First-principles data

HSE06 gives C_O + H near the interface of amorphous Al₂O₃ on amorphous InGa₃Zn₂O₈ (in the amorphous InGa₃Zn₂O₈, 5.9 Å away from interface 1) (remark: one site in one model; includes a wider rearrangement of the stack; an unsure charge correction; the passivant doesn't stay bonded at the defect; its depth differs with its charge; not checked against measurements) a ΔE_pass relative to H₂ molecules, E_F at mid-gap of a-InGa₃Zn₂O₈ (negative = exothermic) of -1.53 eV.
HISS gives P on Si's site with added H near the interface of nitrided SiO2 on the polar faces of 4H-SiC (3.3 Å into the 4H-SiC from interface 1, the Si face, (0001), of 4H-SiC against nitrided SiO2) (remark: one site in one model; not checked against measurements) a ΔE_r for passivation at E_F = (E_c + E_v)/2 of 4H-SiC (atoms exchanged with H₂ molecules, negative = exothermic) of 1.63 eV.